DFT results

| Formula | Case | Method | Result |
|---|---|---|---|
| gaseous LaI2⁺ | singlet, cation of: lanthanum diiodide | ωB97X-D3(BJ) | center-to-ligand La-I separation 2.784 Å; θ(I–La–I) 106 deg |
| gaseous LaI2(OH)⁻ | doublet, anion of: hydroxodiiodolanthanum | ωB97X-D3(BJ) | center-to-ligand La-I separation 3.020 Å; R_La–O 2.179 Å; θ(I–La–I) 119 deg; narrowest I–La–O angle 113 deg; ∠(I–La–O)_max 114 deg |